Computed values

formula; symmetry; case; method; remark; result; measured
monoclinic Zr2WTiSi4; Pm; -; MACE-MPA-0 (machine-learned potential); -; bulk elastic modulus 155 GPa; -
cubic Ag3SO4F; P-43m; at 8 GPa; mBJ; -; calculated band gap E_g 3.0 eV; -
orthorhombic La2CdSi2; Immm; -; vdW-DF-cx; -; electronic density of states near the Fermi level (within about 0.2 eV) 0.914 states/eV per atom; -
trigonal LaY2NC2; P-3m1; -; MACE-MPA-0 (machine-learned potential); -; min. optical phonon freq. at Γ (imag. as negative) 17.54 cm^-1; -
tetragonal double perovskite strontium zinc tungstate; -; -; r²SCAN; -; calculated band gap E_g 3.4 eV; -
MnInAl2; I4/mmm; -; LAK; -; net magnetization 0.8 μB/atom; -
cubic Ba6ZrS8; Fm-3m; -; PBEsol; -; CBM effective mass 0.57 mₑ; -
orthorhombic silicon carbide; I212121; -; LDA; -; E_f 0.6 eV/atom; SiC (phase not stated): formation enthalpy = -15 kcal/mol (298 K)
monoclinic Ta2GeP; Pc; -; r2SCAN+SOC; -; E_f -0.5 eV/atom; -
half-Heusler YPdSb; F-43m; -3.6% biaxial strain in the (001) plane; B3LYP; -; calculated band gap E_g 0.8 eV; -
TaNb2Si3C6; P3m1; -; MN12-SX; -; calculated band gap E_g 0.0 eV; -
tetragonal Rb2GaF5; P4/mmm; -; HISS; -; V/N 19 Å³ per atom; -
orthorhombic KBiTi2O6; Pmm2; -; HSE06; -; calculated band gap E_g 4.4 eV; K0.5Bi0.5TiO3 (alloy, P4mm): optical gap = 3.01 eV (ceramic, direct, UV-visible)
orthorhombic BaSrSc4S4Se4; C222; -; PBEsol; -; "harmonic average of the effective mass of holes over crystal directions 1.670 mₑ; frequency of the highest optical mode at Γ in the computed cell 374.3 cm^-1"; -
orthorhombic La2SeSCl2; Pmn21; -; HSE06; -; calculated band gap E_g 2.3 eV; -
orthorhombic Hg2Mg3S2Te3; Imm2; -; HISS; -; calculated band gap E_g 1.4 eV; -
MgPd2Sb; Fm-3m; -; WC; -; V/N 17 Å³ per atom; -
tetragonal Ca2PtNiGe2; P-4m2; -; HISS; -; min. optical phonon freq. at Γ (imag. as negative) 22.97 cm^-1; -
orthorhombic Mg2Cd3S5; Imm2; -; PBEsol+D3(BJ); -; calculated band gap E_g 1.5 eV; -
trigonal CsNaSeF6; P312; +1% biaxial strain in the (0001) plane; LDA; -; V/N 19 Å³ per atom; -
orthorhombic Ag5Au; Pmmm; -; HSE06; -; electronic density of states near the Fermi level (within about 0.4 eV) 0.223 states/eV per atom; -
orthorhombic Zr2PtSi2; Immm; -; r²SCAN; -; "cell length a 3.797 Å; lattice parameter b 5.391 Å; length of lattice vector c 8.268 Å; calculated density 8.512 g/cm3; mean distance to the closest neighbouring atom 2.551 Å"; -
tetragonal Rh3Si; I4/mcm; -; LDA; -; calculated band gap E_g 0.0 eV; -
tetragonal HgGaS2; I4/mcm; -; HSE06; -; electronic density of states near the Fermi level (within about 0.2 eV) 0.250 states/eV per atom; -
orthorhombic Fe2InB2; Cmmm; on the lattice of Fe2AlB2; r2SCAN+rVV10; -; "electronic density of states near the Fermi level (within about 0.2 eV) 0.198 states/eV per atom; spin polarization around the Fermi energy 18.45 %; largest on-site spin moment 1.522 μ_B"; -
triclinic H2InBr5; P1; -; PBEsol+D3(BJ); -; V/N 25 Å³ per atom; -
tetragonal Cs2ZnF4; I4/mmm; on the lattice of Fr2ZnF4; HSEsol+SOC; -; calculated band gap E_g 6.7 eV; -
tetragonal Co4Ga3Ge; P4/mmm; +1% uniaxial strain along [110]; HSE12s; -; calculated band gap E_g 0.0 eV; -
monoclinic BaSr3I4Br4; Pm; -; PBEsol; -; total (electronic + ionic) dielectric constant 11; -
orthorhombic TiNbZn; Imm2; -; MACE-MPA-0 (machine-learned potential); doubtful: it relaxed to a cell whose proportions differ from the given one's by over 8%; min. optical phonon freq. at Γ (imag. as negative) 141.8 cm^-1; -
Cd2MnS3; P63mc; +3% biaxial strain in the (11-20) plane; r²SCAN; not the ground state; net magnetization 0.8 μB/atom; -
cubic LiNbIrTl; F-43m; -; PET-MAD-S 1.6+D3(BJ) (machine-learned potential); -; bulk elastic modulus 170 GPa; -